Computed values

Al2SiTe [I-42d] | Boltzmann equation in r2SCAN | ratio of coherence conductivity κ_c to total lattice thermal conductivity κ_L at 300 K (BTE with the r2SCAN functional) 0.67 % | κ_L,max/κ_L,min at 300 K (r2SCAN, BTE) 1.11 | 300 K lattice thermal conductivity (LTC) in the lowest-κ direction from r2SCAN Boltzmann transport calculations 14.78 W/m-K | average frequency-normalised phonon linewidth at 300 K (Boltzmann transport, r2SCAN) 0.67 % | direction-averaged lattice contribution to the thermal conductivity at 300 K from Boltzmann transport theory at the r2SCAN level 15.83 W/m-K | direction-averaged κ_L (r2SCAN, 300 K, 50 nm grains) 4.5 W/m-K